We ran DFT (PBEsol) on ScAl<sub>4</sub>N<sub>5</sub> (space group I-4m2) (remark: without LO-TO splitting) and found that its maximum zone-center phonon frequency (no LO-TO splitting) is 812 1/cm.
We ran DFT (PBEsol) on CsLaPbF<sub>6</sub> (space group P3) (remark: without LO-TO splitting) and found that its maximum zone-center phonon frequency (no LO-TO splitting) is 385 1/cm.
When LiPtGa (space group P6<sub>3</sub>/mmc) is calculated with DFT (r2SCAN) (remark: without LO-TO splitting), the maximum zone-center phonon frequency (no LO-TO splitting) is 451 1/cm.
We ran DFT (r2SCAN) on TiSi2C3 (space group P3m1) (at 10 GPa) (remark: without LO-TO splitting) and found that its maximum zone-center phonon frequency (no LO-TO splitting) is 882 1/cm.
When NaGaSbH (space group P3m1) is calculated with SevenNet-l3i5+D3(BJ) (machine-learned potential) (remark: without LO-TO splitting), the maximum zone-center phonon frequency (no LO-TO splitting) is 1336 1/cm.
We ran DFT (PBEsol) on Mo<sub>3</sub>WO<sub>12</sub> (space group Cm) (+1.2% biaxial strain in the (001) plane) (remark: without LO-TO splitting) and found that its maximum zone-center phonon frequency (no LO-TO splitting) is 1000 1/cm.
We ran DFT (r2SCAN) on Si4GeSn3 (space group Cmm2) (+4.5% biaxial strain in the (001) plane) (remark: without LO-TO splitting) and found that its maximum zone-center phonon frequency (no LO-TO splitting) is 385 1/cm.
We ran r2SCAN+D3(BJ)-ATM on SrNbNO<sub>2</sub> (space group P4mm) (remark: without LO-TO splitting) and found that its maximum zone-center phonon frequency (no LO-TO splitting) is 820 1/cm.
When Ra<sub>2</sub>ZnWO<sub>6</sub> (space group Fm-3m) is calculated with hybrid DFT (HSE06) (remark: without LO-TO splitting), the maximum zone-center phonon frequency (no LO-TO splitting) is 806 1/cm.
We ran PET-OMat-S (machine-learned potential) on Ta2GeC (space group P63/mmc) (remark: without LO-TO splitting) and found that its maximum zone-center phonon frequency (no LO-TO splitting) is 630 1/cm.
We ran hybrid DFT (HSE06) on MnAlGe (space group I4mm) (remark: without LO-TO splitting) and found that its maximum zone-center phonon frequency (no LO-TO splitting) is 426 1/cm.
We ran r2SCAN+D3(BJ)-ATM on CdMgS<sub>2</sub> (space group Pmn2<sub>1</sub>) (+1.2% uniaxial strain along [001]) (remark: without LO-TO splitting) and found that its maximum zone-center phonon frequency (no LO-TO splitting) is 358 1/cm.
We ran HISS+SOC on TiAl<sub>2</sub>Si (space group I4/mmm) (remark: without LO-TO splitting) and found that its maximum zone-center phonon frequency (no LO-TO splitting) is 405 1/cm.
When HfRu<sub>2</sub>Si<sub>2</sub> (space group I4/mmm) is calculated with DFT (PBEsol) (remark: without LO-TO splitting), the maximum zone-center phonon frequency (no LO-TO splitting) is 522 1/cm.
We ran PET-OMat-S (machine-learned potential) on LiCuS (space group F-43m) (remark: without LO-TO splitting) and found that its maximum zone-center phonon frequency (no LO-TO splitting) is 366 1/cm.
We ran PET-MAD-S 1.6 (machine-learned potential) on Ga<sub>3</sub>Al<sub>3</sub>Sb<sub>5</sub>As (space group P3m1) (remark: without LO-TO splitting) and found that its maximum zone-center phonon frequency (no LO-TO splitting) is 338 1/cm.